Computed values

ScCoIr2B2 (space group Cccm), +1% (010) biaxial strain by HSE03 → mean atomic volume 12 Å3/atom
Zn2SnSe4 (space group P-42m) by HSE06 → enthalpy of formation -0.6 eV atom⁻¹
ZrCoNiZn (space group F-43m) by MS-B86bl → mean atomic volume 14 Å3/atom
CaMgBiI (space group R-3m) by LDA → average electron effective mass 0.33 m0
Na2In2S3Se (space group C2) by PET-MAD-S 1.6 (machine-learned potential) → enthalpy of formation -1.1 eV atom⁻¹
C2H6Zn (space group P2_1/c), pressurized to 1 GPa by r²SCAN+D3(BJ) → lowest optical-branch frequency at the BZ center (negative for an imaginary mode) 60.51 1/cm
Ca2VI6 (space group P-31m) by HSE06+D3 → magnetization M 0.3 Bohr magnetons per atom
TaMo5 (space group P4/mmm) by BLYP → mean atomic volume 17 Å3/atom
CrB-type YSi (space group Cmcm) by CHGNet 0.3.0 (machine-learned potential) → mean atomic volume 22 Å3/atom
Rh3Al5 (space group P4mm) by PET-OMat-S (machine-learned potential) → isotropic shear modulus μ (Hill approximation) 38.10 GPa, aggregate Young's modulus Y (VRH) 103.4 GPa, elastic stiffness c11 207.5 GPa, elastic stiffness c12 58.79 GPa, elastic stiffness c13 89.06 GPa, elastic stiffness c33 193.2 GPa
Ga2Al3P3N2 (space group R3m) by r²SCAN → enthalpy of formation -0.5 eV atom⁻¹
PoGa2Se4 (space group I4/m) by GGA-PBEsol → average electron effective mass 0.21 m0
ZrPtGa (space group P6_3/mmc) by r²SCAN → lowest optical-branch frequency at the BZ center (negative for an imaginary mode) 41.34 1/cm
CaZnAsN (space group P4/nmm) by GGA-PBEsol → theoretical electronic band gap 0.0 eV
NaSbTi2O6 (space group C2/m) by MACE-MPA-0 (machine-learned potential) → isotropic shear modulus μ (Hill approximation) 33.38 GPa, aggregate Young's modulus Y (VRH) 86.43 GPa, isotropic Poisson ratio (VRH) 0.294, speed of sound (longitudinal, polycrystalline) 5.631 km s⁻¹, vt (polycrystal) 3.039 km s⁻¹, Debye temperature from elastic constants 405.4 K
NbSi4C5 (space group I-4m2) by PET-OMAD-S (machine-learned potential) → mean atomic volume 11 Å3/atom
ZrRuTe (space group F-43m) by N12 (remark: doubtful) → average electron effective mass 0.57 m0
PtIrSi (space group P4/nmm) by r²SCAN+rVV10 → mean atomic volume 15 Å3/atom
BaY2S2Se2 (space group Cccm) by GGA-PBEsol → mean atomic volume 30 Å3/atom
CdGeN2 (space group I-42d) by GGA-PBEsol → lowest optical-branch frequency at the BZ center (negative for an imaginary mode) 114.9 1/cm
CdZn2S2Se (space group Imm2) by r²SCAN → mean atomic volume 22 Å3/atom
Ag2InGaTe4 (space group I-42m) by r²SCAN → unit-cell edge length a 6.290 angstrom, cell parameter along the c axis 13.08 angstrom, ρ_calc 5.847 g cm⁻³, average nearest-neighbour interatomic distance 2.709 angstrom
B5P2AsBi2 (space group C2) by GGA-PBEsol (remark: without LO-TO splitting) → highest phonon wavenumber at q = 0 (without LO–TO splitting) 735 1/cm
Ca4As2ClI (space group R-3m) by HSE06 → theoretical Eg (direct) 2.381 eV, directionally averaged hole effective mass (harmonic mean) 0.599 m0, isotropic shear modulus μ (Hill approximation) 18.73 GPa, aggregate Young's modulus Y (VRH) 47.25 GPa, elastic stiffness c11 69.13 GPa, elastic stiffness c12 22.94 GPa
LaPt2Cd2 (space group I4/mmm) by HSE06 → density of electronic states g(E) within roughly 0.2 eV on either side of the Fermi level 0.436 states/eV per atom
KLi2Bi (space group Pmmn) by GGA-PBEsol → average electron effective mass 0.10 m0
In6PSb5 (space group C222), pressurized to 0.5 GPa by r²SCANh → mean atomic volume 33 Å3/atom
MgZnSe2 (space group R-3m), -2.4% biaxial strain in the (10-10) plane by GGA-PBEsol → mean atomic volume 19 Å3/atom
NiAu8 (space group I4/mmm) by HSE06 → enthalpy of formation 0.1 eV atom⁻¹
rutile VO2 (space group P42/mnm), -1% uniaxial strain along [110] by r²SCAN → unit-cell edge length a 4.517 angstrom, cell parameter along the c axis 2.840 angstrom, ρ_calc 4.755 g cm⁻³, average nearest-neighbour interatomic distance 1.908 angstrom, shortest O nearest-neighbour distance 1.905 angstrom, distance from O to its farthest first-shell neighbor 1.927 angstrom; vs experiment: unstrained VO2 (VO2 (R), rutile, P42/mnm): a = 4.53, c = 2.869 Å (polycrystal); unstrained VO2 (tetragonal, P42/mnm): density 4.65 g/cm³ (theoretical density)
FrInTe2 (space group P63/mmc), on the lattice of FrLuTe2 by r²SCAN → lowest optical-branch frequency at the BZ center (negative for an imaginary mode) 23.72 1/cm
Pd2InGa (space group P4/mmm) by optB88-vdW → mean atomic volume 17 Å3/atom